Computed values

an Al vacancy near the interface of pseudomorphic Al0.5Ga0.5N on GaN(0001) (3.5 Å into the Al0.5Ga0.5N from interface 2, the N face, (000-1), of GaN against Al0.5Ga0.5N, at a site bonded to 4 N) was studied in TASK (remark: one site in one model; a broken-symmetry spin state; the same calculation in HSE06 missed its lab check), where its effective correlation energy U for defect charge q = 0 equals 0.85 eV. nitrogen on the oxygen site near the interface of SiO₂ on polar-face GaN (1.2 Å into amorphous SiO₂ from interface 2 (N face, (000-1), of GaN), site bonded to 2 Si) was studied in HSE06 hybrid DFT (remark: one site in one model; includes a wider rearrangement of the stack; not converged with the cell's size; this method missed its lab check), where its effective correlation energy U for defect charge q = +2 equals 1.14 eV, its effective correlation energy U for defect charge q = +1 equals 2.19 eV and its effective correlation energy U for defect charge q = 0 equals -0.94 eV. nitrogen on the oxygen site near the interface of a-SiO₂ on a-InGaZnO₄ (5.5 Å from interface 1 in a-SiO₂, coordinated by 2 Si) was studied in HISS (remark: one site in one model; not converged with the cell's size; the same calculation in HSE06 missed its lab check), where its effective correlation energy U for defect charge q = +1 equals -0.96 eV. Within HSE06 hybrid DFT, interstitial H near the interface of amorphous Al2O3 on bixbyite In2O3(001) (4.9 Å into the amorphous Al2O3 from interface 2, bonded to 1 O at charge +1, bonded to 2 Al at charge -1) (remark: one site in one model; its depth differs with its charge; this method missed its lab check) is found to have an effective correlation energy U for defect charge q = 0 of -3.15 eV. Within r2SCAN meta-GGA, the H interstitial near the interface between HfO₂/SiO₂ and Si₀.₅Ge₀.₅(001) strained to Si (0.6 Å into the amorphous SiO2 from interface 1, the upper (001) face of Si0.5Ge0.5 against SiO2, bonded to 1 Ge + 1 Si at charge +1, bonded to 1 Si at charge -1) (remark: one site in one model; its rebonding leaves an atom further out short of a bond; its depth differs with its charge; the same calculation in HSE06 missed its lab check) is found to have an effective correlation energy U for defect charge q = 0 of 0.19 eV. nitrogen on the oxygen site near the interface of a-HfO₂ on a-In₃GaZn₂O₈ (d = 2.6 Å from interface 1 into a-In₃GaZn₂O₈, first shell 3 In / 1 Zn) was studied in HSE06 hybrid DFT (remark: one site in one model; includes a wider rearrangement of the stack; not converged with the cell's size; its depth differs with its charge; this method missed its lab check), where its effective correlation energy U for defect charge q = +4 equals 0.34 eV, its effective correlation energy U for defect charge q = +3 equals 0.12 eV and its effective correlation energy U for defect charge q = +2 equals -0.66 eV. interstitial H near SiO₂ on Si-strained Si₀.₅Ge₀.₅(001) (4.0 Å into Si₀.₅Ge₀.₅ from interface 2, Si coordination 2 (charge +1) and 1 (charge -1)) was studied in r2SCAN meta-GGA (remark: one site in one model; its depth differs with its charge; the same calculation in HSE06 missed its lab check), where its effective correlation energy U for defect charge q = 0 equals -0.35 eV. nitrogen on the oxygen site near the interface of a-Al₂O₃ on a-InGaZn₄O₇ (2.3 Å from interface 1 in a-Al₂O₃, coordinated by 4 Al) was studied in r2SCAN meta-GGA (remark: one site in one model; includes a wider rearrangement of the stack; not converged with the cell's size; the same calculation in HSE06 missed its lab check), where its effective correlation energy U for defect charge q = +4 equals 1.44 eV. a silicon vacancy close to the Si(111)/Si₃N₄ interface (4.6 Å into Si from interface 1, 4-fold Si-coordinated site) was studied in TASK (remark: one site in one model; a nearby site is lower; a lower state of another sort isn't counted; not converged with the cell's size; the same calculation in HSE06 missed its lab check), where its effective correlation energy U for defect charge q = -1 equals 0.48 eV. Within r2SCAN meta-GGA, extra N atom at an interstitial site near the amorphous HfO₂/amorphous InGaZn₄O₇ interface (0.6 Å into the amorphous HfO2 from interface 2, bonded to 3 O at charge +5, bonded to 1 Hf + 1 In + 1 O + 1 Zn at charge -1) (remark: one site in one model; includes a wider rearrangement of the stack; the defect moves or rebonds away from this site; not converged with the cell's size; the same calculation in HSE06 missed its lab check) is found to have an effective correlation energy U for defect charge q = 0 of -0.09 eV. Within r2SCAN meta-GGA, an O vacancy near the interface of amorphous SiO2 on β-Ga2O3(010) (0.8 Å into the β-Ga2O3 from interface 1, at a site bonded to 2 Ga + 1 Si) (remark: one site in one model; includes a wider rearrangement of the stack; the same calculation in HSE06 missed its lab check) is found to have an effective correlation energy U for defect charge q = +1 of -0.27 eV. Within HSE06 (relaxed in HSE06), O_i in a-In-Ga-O (In:Ga = 3:1) (where the defect of charge 0 is a peroxide species, first O coordinated to Ga at 2.07 Å and In at 2.25 and 2.61 Å, second to In at 2.05 and 2.19 Å) (remark: a learned potential made the glass; not checked against measurements, and a related check on crystals missed; one site in one model; includes a lasting rearrangement of the glass; a lower form of another sort isn't counted) is found to have a correlation energy U of -0.48 eV. La on Hf's site near the interface of monoclinic HfO2(001) on amorphous SiO2 (0.9 Å into the monoclinic HfO2 from interface 2, at a site bonded to 7 O) was studied in r2SCAN meta-GGA (remark: one site in one model; involves a charge at which the stack's own anions bond to each other; the same calculation in HSE06 missed its lab check), where its effective correlation energy U for defect charge q = 0 equals 0.24 eV. a Si vacancy near the heterointerface of Si₀.₅Ge₀.₅ coherently grown on Si(001) (7.5 Å into Si from interface 1, 4-fold Si-coordinated site) was studied in TASK (remark: one site in one model; the same calculation in HSE06 missed its lab check), where its effective correlation energy U for defect charge q = +1 equals 0.01 eV, its effective correlation energy U for defect charge q = 0 equals 0.60 eV and its effective correlation energy U for defect charge q = -1 equals 0.05 eV. indium on the hafnium site near the interface of a-HfO₂ on a-In₂O₃ (2.2 Å from interface 1 in a-HfO₂, coordinated by 6 O) was studied in r2SCAN meta-GGA (remark: one site in one model; involves a charge at which the stack's own anions bond to each other; the same calculation in HSE06 missed its lab check), where its effective correlation energy U for defect charge q = 0 equals -0.39 eV. an In vacancy near the interface of HfO2 on In-terminated InAs(001) (6.7 Å into the InAs from interface 2, the lower cation-terminated (001) face of InAs against HfO2, at a site bonded to 4 As) was studied in TASK (remark: one site in one model; the defect moves or rebonds away from this site; a broken-symmetry spin state; the same calculation in HSE06 missed its lab check), where its effective correlation energy U for defect charge q = 0 equals -0.24 eV and its effective correlation energy U for defect charge q = -1 equals -0.37 eV.